Calculated properties

tetragonal Co2 Mg7 O9 in I4/mmm, no. 139; r²SCAN+U; bulk modulus B0: 173 GPa
YPbGe2 in Cmcm, (010) surface; LDA; WF: 4.06 eV